Task: estimate the ωB97X-D3(BJ) result for the reactant complex of the gas-phase ligand exchange RhF6 + Zn(C2H5)2 → Rh(C2H5)F5 + Zn(C2H5)F (quartet).
Answer: rhodium–fluorine distance for the bond that the reaction cleaves 2.11 Å, Mayer bond index of the Rh-F bond that the reaction cleaves 0.32, zinc–carbon distance for the bond that the reaction cleaves 2.31 Å, Mayer bond index of the Zn-C bond that the reaction cleaves 0.43, separation of the rhodium and carbon atoms between which the reaction forms a bond 4.44 Å and Mayer bond order of the new Rh–C bond made by the reaction 0.00